NaCa2LaS4 in No. 10 by r2SCAN meta-GGA → zz component of the Na electric-field-gradient tensor in its principal axis system -0.051 ×10²¹ V/m², sodium electric field gradient (EFG) asymmetry parameter 0.26, magnitude of the Na quadrupole coupling constant 0.129 MHz, highest nuclear quadrupole resonance frequency of sodium 0.065 MHz, zz component of the La electric-field-gradient tensor in its principal axis system -6.63 ×10²¹ V/m², lanthanum electric field gradient (EFG) asymmetry parameter 0.06
La2MgPtO6 in R-3 by r2SCAN meta-GGA → zz component of the La electric-field-gradient tensor in its principal axis system 11.5 ×10²¹ V/m², lanthanum electric field gradient (EFG) asymmetry parameter 0.00, magnitude of the La quadrupole coupling constant 57.2 MHz, highest nuclear quadrupole resonance frequency of lanthanum 12.3 MHz, zz component of the Mg electric-field-gradient tensor in its principal axis system 0.38 ×10²¹ V/m², magnesium electric field gradient (EFG) asymmetry parameter 0.00